Q: What does PW91 give for tetragonal iridium oxide [P4_2/mnm]?
A: The electronic density of states near the Fermi level (within about 0.4 eV) is 0.469 states/eV per atom.